{"formula": "CaThIBr5", "sg": "P1", "xc": "rVV10", "effective mass of electrons [m_e]": 1.40}
{"formula": "ordered InTe0.5Se0.5", "sg": "R3m", "xc": "r2SCAN+D3(BJ)", "hole effective mass m_h* harmonically averaged over directions [m_e]": 0.164}
{"formula": "Bi4S3", "sg": "R-3m", "xc": "LDA", "DOS within ~0.4 eV of E_F [states/eV per atom]": 0.158}
{"formula": "Ca2Fe2OS2F2", "sg": "I4/mmm", "xc": "r2SCAN", "total magnetic moment per atom [μB/atom]": 0.9}
{"formula": "ordered In0.25Al0.75P0.75Sb0.25", "sg": "R3m", "xc": "PBEsol", "elastic stiffness c13 [GPa]": 38.73, "elastic stiffness c33 [GPa]": 138.0, "elastic stiffness c44 [GPa]": 31.75, "Poisson's ratio (Hill)": 0.279, "empirically estimated Vickers hardness [GPa]": 5.530, "aggregate compressional wave velocity V_P [km s⁻¹]": 5.757}
{"formula": "Cs2AgIrCl6", "sg": "P-3m1", "xc": "PBEsol", "hole effective mass m_h* harmonically averaged over directions [m_e]": 2.043, "G_VRH [GPa]": 4.62, "Young's modulus (Voigt–Reuss–Hill average) [GPa]": 12.07, "elastic stiffness c11 [GPa]": 24.30, "elastic stiffness c12 [GPa]": 7.60}
{"formula": "Ti2NiAl3", "sg": "R-3m", "xc": "MS-B86bl", "E_form [eV atom⁻¹]": -0.5}
{"formula": "SrSiAsP", "sg": "I212121", "xc": "PBEsol", "remark": "doubtful", "effective mass of electrons [m_e]": 0.39}
{"formula": "intermetallic Ag5Cu", "sg": "P-3m1", "xc": "PET-MAD-S 1.6 (machine-learned potential)", "G_VRH [GPa]": 34.57, "Young's modulus (Voigt–Reuss–Hill average) [GPa]": 92.44, "elastic stiffness c11 [GPa]": 152.3, "elastic stiffness c12 [GPa]": 73.44, "elastic stiffness c13 [GPa]": 60.85, "elastic stiffness c33 [GPa]": 156.6}
{"formula": "magnesium indium silicide (Mg9InSi2)", "sg": "P4/mmm", "xc": "PBEsol", "remark": "without LO-TO splitting", "ω_max(Γ) [cm^-1]": 285}
{"formula": "molybdenum tungsten nitride (MoW2N3)", "sg": "Cm", "xc": "HISS+SOC", "calculated bandgap [eV]": 0.0}
{"formula": "Al4NAs2P", "sg": "P3m1", "xc": "GFN1-xTB (tight binding)", "G_VRH [GPa]": 27.04, "Young's modulus (Voigt–Reuss–Hill average) [GPa]": 72.12, "elastic stiffness c11 [GPa]": 114.8, "elastic stiffness c12 [GPa]": 58.46, "elastic stiffness c13 [GPa]": 43.11, "elastic stiffness c33 [GPa]": 131.5}
{"formula": "ordered ScInSe2.5S0.5", "sg": "Cm", "xc": "r2SCAN+D3(BJ)", "remark": "without LO-TO splitting", "ω_max(Γ) [cm^-1]": 305}
{"formula": "cesium lithium gold fluoride (Cs2LiAuF6)", "sg": "I4/mmm", "case": "+4.5% shear strain between [110] and [001]", "xc": "r2SCAN+D3(BJ)", "strain energy E_s [meV atom⁻¹]": 2.051, "shear stress σ_s [GPa]": 0.858}
{"formula": "hafnium cobalt nickel silicide (HfCoNiSi2)", "sg": "I-4m2", "xc": "r2SCAN", "remark": "without LO-TO splitting", "ω_max(Γ) [cm^-1]": 520}
{"formula": "InGa4AlP6", "sg": "P3m1", "xc": "PET-OMat-S (machine-learned potential)", "G_VRH [GPa]": 44.35, "Young's modulus (Voigt–Reuss–Hill average) [GPa]": 110.7, "elastic stiffness c11 [GPa]": 137.8, "elastic stiffness c12 [GPa]": 43.32, "elastic stiffness c13 [GPa]": 35.42, "elastic stiffness c33 [GPa]": 154.2}
{"formula": "BeAg2SiSe4", "sg": "I-4", "xc": "r2SCAN", "lattice parameter a [Å]": 5.907, "c [Å]": 10.24, "density ρ [g/cm3]": 5.285, "mean nearest-neighbour distance [Å]": 2.354, "mean nearest-neighbour (NN) distance of silver for a coordination number of 4 [Å]": 2.660}
{"formula": "ordered ZnGa0.5Al0.5", "sg": "C2/m", "case": "at 4 GPa", "xc": "r2SCAN", "volume per atom [A^3/atom]": 15}
{"formula": "SnGe4C", "sg": "I-4m2", "case": "at 3 GPa", "xc": "LDA", "remark": "without LO-TO splitting", "ω_max(Γ) [cm^-1]": 523}
{"formula": "strontium calcium telluride (Sr2CaTe3)", "sg": "P-3m1", "xc": "MACE-MPA-0 (machine-learned potential)", "elastic stiffness c44 [GPa]": 27.52, "Poisson's ratio (Hill)": 0.235, "aggregate compressional wave velocity V_P [km s⁻¹]": 3.728, "speed of sound (shear waves, polycrystal) [km s⁻¹]": 2.193, "elastic Debye temperature θ_D [K]": 218.8}
{"formula": "intermetallic Ca3Ag2Al", "sg": "Cmmm", "xc": "WC", "volume per atom [A^3/atom]": 24}
{"formula": "intermetallic RuPtAgAl", "sg": "F-43m", "xc": "r2SCAN", "frequency of the lowest Γ-point optical mode (negative values denote imaginary frequencies) [cm^-1]": 139.3}
{"formula": "Ge3SSeTe4", "sg": "P3m1", "case": "on the lattice of Hf3SSeTe4", "xc": "LDA (VWN)", "DOS within ~0.2 eV of E_F [states/eV per atom]": 0.762}
{"formula": "K2HfCl4Br2", "sg": "I4/m", "xc": "r2SCAN", "density ρ [g/cm3]": 3.436, "mean nearest-neighbour distance [Å]": 2.674, "lattice parameter a [Å]": 7.107, "c [Å]": 10.68, "mean distance d_avg of the 12 nearest atoms from the K site [Å]": 3.649}
{"formula": "Sn3Si4C3", "sg": "R3m", "case": "+2% biaxial strain in the (0001) plane", "xc": "PBEsol", "remark": "doubtful", "DOS within ~0.2 eV of E_F [states/eV per atom]": 0.200, "strain energy E_s [meV atom⁻¹]": 5.997}
{"formula": "Sn3Se4Te2", "sg": "P-3m1", "case": "+1.6% uniaxial strain along [11-20]", "xc": "r2SCAN+D3(BJ)", "calculated bandgap [eV]": 0.0}
{"formula": "intermetallic BaSr2Ga", "sg": "P4/mmm", "xc": "HSE06", "DOS within ~0.2 eV of E_F [states/eV per atom]": 0.905, "mean Fermi speed [10⁵ m/s]": 3.633, "G_VRH [GPa]": 10.24, "Young's modulus (Voigt–Reuss–Hill average) [GPa]": 25.07, "elastic stiffness c11 [GPa]": 32.26, "elastic stiffness c12 [GPa]": 5.51}
{"formula": "calcium zinc germanide (CaZnGe)", "sg": "P4/nmm", "case": "on the lattice of CaZnSn", "xc": "r2SCAN", "mean nearest-neighbour distance [Å]": 2.892, "mean distance d_avg of the 4 nearest atoms from the Ge site [Å]": 2.746}
{"formula": "Ti3SeO5", "sg": "P31m", "xc": "HSE06+D3", "density ρ [g/cm3]": 3.717, "mean nearest-neighbour distance [Å]": 2.015, "lattice parameter a [Å]": 5.281, "c [Å]": 5.596, "mean distance d_avg of the 3 nearest atoms from the Se site [Å]": 2.546}
{"formula": "ordered CdSe0.5Te0.5", "sg": "P-4m2", "xc": "MACE-MPA-0 (machine-learned potential)", "volume per atom [A^3/atom]": 33}
{"formula": "ordered ZnS0.2Te0.8", "sg": "R3m", "xc": "PET-MAD-S 1.6 (machine-learned potential)", "volume per atom [A^3/atom]": 27}
{"formula": "intermetallic ZrVW", "sg": "P4/nmm", "xc": "HSE06", "E_form [eV atom⁻¹]": 0.1}